Simulation summary

According to r2SCAN+rVV10, HgFeCl14 in C2 has a Fe–Cl nearest-neighbor distance of 2.11 Å, a smallest chlorine–chlorine separation d_min of 2.26 Å and a Hg–Cl nearest-neighbor distance of 2.53 Å.
At the r2SCAN+U level, CoIrO4 in Cmmm shows an Ir–O nearest-neighbor distance of 1.85 Å and a Co–O nearest-neighbor distance of 1.99 Å.
At the r²SCAN level, BaIr4Ge6 in Fmm2 shows an Ir–Ge nearest-neighbor distance of 2.39 Å and a Ba–Ge nearest-neighbor distance of 3.22 Å.
According to r²SCAN, La3YMn4Si4 in P4mm has a Mn–Si nearest-neighbor distance of 2.54 Å, an Y–Si nearest-neighbor distance of 3.06 Å and a La–Si nearest-neighbor distance of 3.11 Å.
At the r²SCAN level, RbNp₂F₇ in No. 65 shows a Np–F nearest-neighbor distance of 2.31 Å and a Rb–F nearest-neighbor distance of 3.18 Å.
At the r2SCAN+rVV10 level, CsYP2Se7 in C2 shows a P–Se nearest-neighbor distance of 2.18 Å, an Y–Se nearest-neighbor distance of 2.85 Å and a Cs–Se nearest-neighbor distance of 3.66 Å.
At the r²SCAN level, MgV₄S₈ in No. 216 shows a V–S nearest-neighbor distance of 2.33 Å and a Mg–S nearest-neighbor distance of 2.37 Å.
According to r²SCAN, HfPdAu in C2/m has a Hf–Pd nearest-neighbor distance of 2.82 Å and a Pd–Au nearest-neighbor distance of 2.82 Å.